compound	space group	case	method	remark	result
sodium lutetium fluoride	P3, trigonal	(01-12) surface plane	r²SCAN	-	surface energy γ 0.7 J/m^2
In8Bi	P-31m	-	r2SCAN+rVV10	-	ΔE_f 0.0 eV per atom
YBiO	P4/nmm, tetragonal	(201) surface plane	r²SCAN	-	surface energy γ 0.5 J/m^2
Sr3Ca2As3	P6_3/mcm, hexagonal	(0001) surface plane	r2SCAN+rVV10	-	surface energy γ 0.7 J/m^2
Hf2NiRuSb2	I-42d	-	r²SCAN	-	magnetic moment per atom 0.0 μB per atom
manganese(II) arsenate	P2_1/c, monoclinic	-	r2SCAN+U	the magnetic order is undecided	maximum atomic magnetic moment μ_max 4.21 μ_B; spontaneous magnetization 0.00 T; energy by which FM order is favored over the best competing order -9 meV per magnetic atom
cerussite (lead carbonate)	Pnma, orthorhombic	-	r²SCAN	-	magnetic moment per atom 0.0 μB per atom
ZrNiPd2	P63/mmc	-	r²SCAN	-	crystal density 10.03 g/cm^3; energy relative to competing phases 44 meV/atom; E_coh per atom 5.30 eV per atom; electronic DOS g(E_F) 0.36 per eV per atom